First-principles data

Ag2NiSi (I4/mmm) by MACE-MPA-0 (machine-learned potential) => mean atomic volume 14.9 Å³ per atom
HgMgS2 (Cm) by DFT-PBEsol => directionally averaged long-wavelength refractive index 2.710
Pt2Hf2Sr (I4/mmm) by PET-OMat-S (machine-learned potential) => lowest optical phonon frequency at Γ (imaginary shown as negative) 98.28 cm^-1
WVZr (Imma) by PET-OMAD-S (machine-learned potential) => mean atomic volume 17.0 Å³ per atom
CdNi2Sc3 (P4/mmm) by BLYP => ΔEf -0.50 eV atom⁻¹
GaTi3B (Pm-3m) by PBEsol+DMFT => largest persistent d-electron local moment in the paramagnet 0.121 μB, largest instantaneous d-shell moment m_inst 1.599 μB, quasiparticle mass enhancement factor m*/mb 1.190
In6N2P2SbAs (P1) by DFT-r2SCAN => lowest optical phonon frequency at Γ (imaginary shown as negative) 49.96 cm^-1
NaRb5S2Te (P4/mmm) by HISS => theoretical band-gap energy 2.80 eV
Al2B4N3P3 (C222) by WC (remark: doubtful: it includes the strain energy of another functional's geometry) => ΔEf -0.45 eV atom⁻¹
BiAg2NaBr6 (R3) by PET-OMat-S (machine-learned potential) => single-crystal elastic constant C44 4.30 GPa, Hill-averaged Poisson ratio 0.402, longitudinal wave speed cL in a polycrystal 2.424 km/s, transverse wave speed cT in a polycrystalline solid 0.981 km/s, Debye temperature from elastic constants 105.0 K
CdGeBi2 (I-42d) by DFT-PBEsol => mean density of states in a window of roughly ±0.2 eV centred on EF 0.119 states/eV per atom
MgSiPAs (I2_12_12_1) by DFT-r2SCAN => electron band mass 0.34 m_e